First-principles data

[DFT (r2SCAN)] La3RhPd2 [No. 65]: EFG tensor eigenvalue Vzz for Rh = -1.01 ×10²¹ V/m², rhodium electric field gradient (EFG) asymmetry parameter = 0.08
[r2SCAN+U+rVV10] Tl3In3CrBr8 [No. 12]: EFG tensor eigenvalue Vzz for Cr = -7.29 ×10²¹ V/m², chromium electric field gradient (EFG) asymmetry parameter = 0.01, absolute value of the nuclear quadrupole coupling constant of chromium = 26.5 MHz, highest ν_NQR(Cr) = 13.2 MHz